DFT results

When the reaction Hf(NMe2)4 → HfC8H24N4(H)* (in which the surface's O-H bond parts, with what it took from the surface in brackets; Hf(NMe2)4 = tetrakis(dimethylamido)hafnium) at a full inhibitor layer of FC6H4NH2 (bound by FC6H4NH2 + OH* → C6H5NF* + H2O; 3.3 per nm²), less one molecule per cell, on OH-terminated amorphous HfO2 (6.7 OH nm⁻²) (simulation cell cross-section 1.19 nm²) is calculated with ωB97M-V//r2SCAN+rVV10 (remark: not checked against measurements; from a constrained structure, not a true saddle; one patch of a glass that a learned potential made), the ΔE_TS (vs. separated reactants) is -1.34 eV.
When an inhibitor layer of octylphosphonic acid (bound by OctPO3H2 → PC8H18O3* + ½ H2) on clean (100) surface of TiN (simulation cell cross-section 1.78 nm²) is calculated with rev-vdW-DF2//r2SCAN+rVV10 (remark: r2SCAN+rVV10 missed its lab check on layers' densities and losses; its electronic state is in doubt; the layer may not be full), the saturation coverage, until sites run out or further molecules gain over 2.0 eV less than the first is 5.0 molecules per nm².